First-principles data

## SnGe2As3 (C2/m)
G₀W₀@HSE06 with spin-orbit coupling results
signed inversion gap at the G0W0 level (negative when bands are inverted): 0.71 eV
energy margin of the topological classification (G0W0): 0.71 eV

## Cd2GeSiAs4 (I-4)
G₀W₀@HSE06 with spin-orbit coupling results
signed inversion gap at the G0W0 level (negative when bands are inverted): 1.15 eV
energy margin of the topological classification (G0W0): 1.15 eV